- clean Ru(0001) surface, reaction [C4H9S]* + HfI4 → I* + [C4H9S]HfI3 at a full inhibitor layer of butanethiol (bound by BuSH → C4H9S* + ½ H2; 5.7 per nm²), less one molecule per cell,, 1.57 nm² cell, gas at 10 Pa: transition-state theory on r2SCAN+rVV10 (remark: not checked against measurements; a lower path may exist; from a constrained structure, not a true saddle; the separated products may be too high; the top may be a constrained point on the way into the layer; with estimated vibrations) log10 of the net turnover frequency in s⁻¹ at 150 °C, neglecting competing reactions -12.9, log10 of the net turnover frequency in s⁻¹ at 250 °C, neglecting competing reactions -10.7, log10 of the net turnover frequency in s⁻¹ at 350 °C, neglecting competing reactions -9.2
- amorphous SiO2 with 4.1×10¹⁴ OH/cm², reaction [C7H17NO2Si]H* + HfCl4 → [C7H17NO2Si]HfCl3* + HCl at a full inhibitor layer of (3-aminopropyl)triethoxysilane (bound by APTES + H* → SiC7H18NO2* + C2H6O; 1.4 per nm²), less one molecule per cell,, 1.45 nm² cell, gas at 10 Pa: transition-state theory on r2SCAN+rVV10 (remark: not checked against measurements; no saddle was found; one patch of a glass that a learned potential made; the products lie above the transition state; the slab has a lower form; with estimated vibrations) log10 of the net turnover frequency in s⁻¹ at 150 °C, neglecting competing reactions -15.5, log10 of the net turnover frequency in s⁻¹ at 250 °C, neglecting competing reactions -10.1, log10 of the net turnover frequency in s⁻¹ at 350 °C, neglecting competing reactions -6.4